DFT results

- LiCuGaAlS4 (space group I-4): DFT (r2SCAN) net magnetic moment 0.00 μB per atom
- CsRbZn8Sb2Te6O32 (space group P-1): a learned potential, on slabs that it relaxed and DFT didn't mean surface energy of the equilibrium shape, from slabs that a learned potential relaxed and DFT didn't 0.95 J/m², share of the equilibrium shape on its main form of face, from slabs that a learned potential relaxed and DFT didn't 21 %, flatness of the equilibrium shape, from slabs that a learned potential relaxed and DFT didn't 1.15, elongation of the equilibrium shape, from slabs that a learned potential relaxed and DFT didn't 1.35, sphericity of the equilibrium shape, from slabs that a learned potential relaxed and DFT didn't 0.91
- Be3BN3 (space group P63mc, #186): DFT (r2SCAN) net magnetic moment 0.00 μB per atom
- Ti2TaN3 (titanium tantalum nitride) (space group P63/mmc, #194): DFT (r2SCAN) volume 9.9 Å³ per atom
- infinite-layer BaFeO2: DFT (r2SCAN) formation energy -2.14 eV per atom
- Sc5Te8 (scandium telluride) (space group C2/m, #12), (20-1) surface: r²SCAN+rVV10 work function 4.55 eV
- B-niobia (space group C2/c, #15): rev-vdW-DF2 computed band gap 2.61 eV [lab value: Nb2O5 (U3O8 type): band gap 3.3 eV]
- HfCu2Si2 (space group I4/mmm), interstitial H: DFT (r2SCAN) binding energy of one added H atom -1.57 eV, volume that one added H atom takes up 4.8 Å³, change of the cell's net moment with one H atom added 0.00 μB
- Y2Co3Ga intermetallic (space group P63/mmc, #194): DFT (r2SCAN) density 7.08 g/cm³, energy above competing phases 70 meV/atom, cohesive energy 4.48 eV/atom, states at Fermi level 0.47 per eV per atom
- Cs8TlPb8Br23 (cesium thallium lead bromide) (space group Cm, #8), (21-1) surface: r²SCAN+rVV10 (remark: perhaps lowered by a distortion) surface energy 0.26 J/m²
- PtGaSe (space group P21/c): hybrid DFT (HSE06) computed band gap 0.58 eV
- sulphuryl fluoride(131) slab (space group Fmm2, #42): r²SCAN+rVV10 surface energy 0.12 J/m²